Calculated properties

strontium selenogallate (SrGa<sub>2</sub>Se<sub>4</sub>) in Cccm / DFT-r2SCAN (remark: another defect is cheaper) / lowest formation energy of an A<sub>B</sub> + B<sub>A</sub> antisite defect pair: 4.11 eV
SrAg<sub>2</sub>In<sub>2</sub> in Pnma / DFT-r2SCAN / lowest formation energy of an A<sub>B</sub> + B<sub>A</sub> antisite defect pair: 0.14 eV
Zr2TlN MAX phase / DFT-r2SCAN / lowest formation energy of an A<sub>B</sub> + B<sub>A</sub> antisite defect pair: 4.08 eV
Ho<sub>2</sub>MgTe<sub>4</sub> in Fd-3m / DFT-r2SCAN / lowest formation energy of an A<sub>B</sub> + B<sub>A</sub> antisite defect pair: 1.27 eV
HfCo<sub>2</sub>Al<sub>5</sub> in I4/mmm / DFT-r2SCAN / lowest formation energy of an A<sub>B</sub> + B<sub>A</sub> antisite defect pair: 1.87 eV
B2 YIn in Pm-3m / DFT-r2SCAN / lowest formation energy of an A<sub>B</sub> + B<sub>A</sub> antisite defect pair: 1.63 eV
YSb3Te6 in R3m, elements: metals / r2SCAN+rVV10 / lowest formation energy of an A<sub>B</sub> + B<sub>A</sub> antisite defect pair: -0.24 eV
AgSbS in Pnma / r2SCAN+rVV10 / lowest formation energy of an A<sub>B</sub> + B<sub>A</sub> antisite defect pair: 1.78 eV
Ba<sub>3</sub>AlAs<sub>3</sub> in Cmce / r2SCAN+rVV10 (remark: another defect is cheaper) / lowest formation energy of an A<sub>B</sub> + B<sub>A</sub> antisite defect pair: 3.42 eV
MnIr<sub>3</sub> in P6<sub>3</sub>/mmc / DFT-r2SCAN / lowest formation energy of an A<sub>B</sub> + B<sub>A</sub> antisite defect pair: -0.07 eV
GdPt2In5Sn2 in I-4m2, elements: metals / DFT-r2SCAN / lowest formation energy of an A<sub>B</sub> + B<sub>A</sub> antisite defect pair: -0.01 eV
MgCoNi in Cmcm, elements: metals / DFT-r2SCAN / lowest formation energy of an A<sub>B</sub> + B<sub>A</sub> antisite defect pair: 0.01 eV
ScRuZn<sub>2</sub> in I4/mmm / DFT-r2SCAN / lowest formation energy of an A<sub>B</sub> + B<sub>A</sub> antisite defect pair: 1.62 eV
Co<sub>2</sub>Al<sub>3</sub> in P-3m1, elements: metals / DFT-r2SCAN / lowest formation energy of an A<sub>B</sub> + B<sub>A</sub> antisite defect pair: 1.09 eV
InGeSe<sub>3</sub> in P-31m / r2SCAN+rVV10 / lowest formation energy of an A<sub>B</sub> + B<sub>A</sub> antisite defect pair: 1.88 eV
CdZn<sub>2</sub>Te<sub>3</sub> in Cc / DFT-r2SCAN / lowest formation energy of an A<sub>B</sub> + B<sub>A</sub> antisite defect pair: 0.03 eV
SrHg<sub>2</sub>Cd<sub>9</sub> in I4<sub>1</sub>/amd / DFT-r2SCAN / lowest formation energy of an A<sub>B</sub> + B<sub>A</sub> antisite defect pair: -0.01 eV
MnRh<sub>5</sub>Zn<sub>6</sub> in Immm / DFT-r2SCAN / lowest formation energy of an A<sub>B</sub> + B<sub>A</sub> antisite defect pair: 0.06 eV
CaLaNi<sub>17</sub> in R3m / DFT-r2SCAN / lowest formation energy of an A<sub>B</sub> + B<sub>A</sub> antisite defect pair: -0.03 eV
MgFeIr in Imma / DFT-r2SCAN / lowest formation energy of an A<sub>B</sub> + B<sub>A</sub> antisite defect pair: 0.73 eV
zinc-blende AlAs in F-43m / DFT-r2SCAN / lowest formation energy of an A<sub>B</sub> + B<sub>A</sub> antisite defect pair: 4.67 eV
V<sub>2</sub>MnCo<sub>3</sub>Ga<sub>2</sub> in Pn-3m / DFT-r2SCAN / lowest formation energy of an A<sub>B</sub> + B<sub>A</sub> antisite defect pair: 0.01 eV
LiPa<sub>3</sub>O<sub>8</sub> in C2, elements: metals / DFT-r2SCAN / lowest formation energy of an A<sub>B</sub> + B<sub>A</sub> antisite defect pair: 0.69 eV
Ca5Au4 in P21/c / DFT-r2SCAN (remark: another defect is cheaper) / lowest formation energy of an A<sub>B</sub> + B<sub>A</sub> antisite defect pair: 2.04 eV